Calculated properties

Crystal; Case; Functional; Remark; Number of broken back bonds in the cell
F adsorbed on clean cubic TaN(100), coverage 20.8 nm⁻²; 0.77 nm² surface cell; r²SCAN+rVV10; "a rebuilt layer, which a real surface needn't reach; r2SCAN+rVV10's magnetism here may be an artefact; the slab may be too thin; the starting surface has a lower form"; 20